Calculated properties

PBEsol predicts that an atomically thin sheet of W3TeSe5 (remark: doubtful: the cell and its end members may not have kept one structure) has an alloy formation energy referenced to the corresponding WTe2 and WSe2 sheets of 7.313 meV per atom. PET-OMAD-S+D3(BJ) (machine-learned potential) predicts that an atomically thin sheet of W3Te2Se4 (remark: doubtful: the cell and its end members may not have kept one structure) has an alloy formation energy referenced to the corresponding WTe2 and WSe2 sheets of 1.350 meV per atom. HSE06 predicts that an atomically thin sheet of WTeSe (remark: doubtful: it includes the strain energy of another functional's geometry) has an alloy formation energy referenced to the corresponding WTe2 and WSe2 sheets of -10.09 meV per atom. r2SCAN gives an atomically thin sheet of ordered WTe1.25Se0.75 (remark: doubtful: it includes the strain energy of another functional's geometry) an alloy formation energy referenced to the corresponding WTe2 and WSe2 sheets of 0.010 meV per atom.